Calculated properties

a-InZnO (In:Zn = 1:3), O atom (bonded to 1 In and 3 Zn; 3.36 Å from the defect) at an O vacancy (charge 0; the missing O was bonded to 1 In and 3 Zn; nearest metals Zn at 1.8 Å, Zn at 1.8 Å, Zn at 1.8 Å, In at 2.2 Å and Zn at 3.1 Å) | LAK on r2SCAN geometries (remark: such values missed their lab check; a learned potential made the glass; includes a lasting rearrangement of the glass; the sign means little, as η is near 1) | ¹⁷O quadrupole coupling C_Q (eQV_zz/h): 1.53 MHz